First-principles data

## MoW6 in Fmmm, +1.5% uniaxial strain along [010], other dimensions held
PBEsol results
nearest-neighbor distance averaged over all atoms: 2.728 Å
distance from tungsten to the closest atom in its first coordination shell: 2.721 Å
longest W–neighbour distance in the first coordination sphere: 2.753 Å

## LiRbClBr in R3m
SevenNet-l3i5+D3(BJ) (machine-learned potential) results
elastic tensor component C44: 14.13 GPa

## ScAlIn2O6 in R3
r2SCAN results
calculated band gap: 3.23 eV

## WKN2F in P4/mmm, on the lattice of RbWN2F
r2SCAN results
nearest-neighbor distance averaged over all atoms: 2.186 Å
average distance from the K site to its 12 nearest neighbors: 2.902 Å

## TiLaRbO4 in I4mm
BLYP results
E_f: -3.11 eV atom⁻¹

## NbVMoO8 in Cm
PBEsol results
hole effective mass (harmonic mean over directions): 2.117 m₀

## SiGe in Imm2
GFN1-xTB (tight binding) results
Debye temperature (elastic): 381.5 K

## SnSiGe2 in Cm, +2% uniaxial strain along [100], other dimensions held
PBE results
strain-induced change in total energy: 3.578 meV/atom
uniaxial tensile stress (negative in compression): 2.120 GPa